Simulation summary

crystal  case  functional  remark  result
amorphous HfO2 with 6.7 OH per nm², after adsorbing 6.7 HF per nm²  reaction HF(g) → HF(surface, split or whole), 1.20 nm² cell  r2SCAN+rVV10  not checked against measurements; a rebuilt layer, which a real surface needn't reach; one patch of a glass that a learned potential made  integral reaction energy at this coverage, averaged from zero coverage -1.45 eV; mean differential reaction energy over the coverage step from 5.0 per nm² to this coverage -1.35 eV
initially unpassivated copper (110) surface with iodine adsorbed to an areal density of 2.8 atoms/nm²  reaction HI(g) → I(surface) + 1/2 H2(g), 0.72 nm² cell  rev-vdW-DF2//r2SCAN+rVV10  r2SCAN+rVV10 missed its lab check  integral reaction energy at this coverage, averaged from zero coverage -1.96 eV